When an isolated K⁰–Ta⁰ atom pair (zero of energy at infinitely separated atoms, lowest electronic state obtained) is calculated with scalar-relativistic MP2 (remark: not checked against measurements; lacks spin-orbit coupling, which matters here; less sure, as one determinant describes the pair poorly), the E_int at R = 2 Å is 3.058 eV and the E_int at R = 2.2 Å is 1.583 eV.

When an isolated pair of neutral In and Ba atoms (lowest electronic state found, relative to the separate atoms) is calculated with scalar-relativistic PBE0 (remark: not checked against measurements), the E_int at R = 2.4 Å is 1.524 eV, the E_int at R = 2.6 Å is 0.197 eV and the E_int at R = 2.8 Å is -0.480 eV.